diamond cubic Si, pair made of a substitutional C dopant and a F interstitial defect, charge +1, C1 but nearly Cs symmetry, local vibrational mode: the highest of 4, mainly a stretch of Si-C by HSE06 at r2SCAN's lattice → harmonic vibrational frequency (64-site supercell, single k-point) 668 cm^-1
α-quartz SiO2 in P3221, C on Si's site next to interstitial Li, charge -1, C1 symmetry, local vibrational mode: the 3rd highest of 3, in a phonon gap by HSE06 at r2SCAN's lattice (remark: its lab check passed, but had no case like this) → ω_harm 994 cm^-1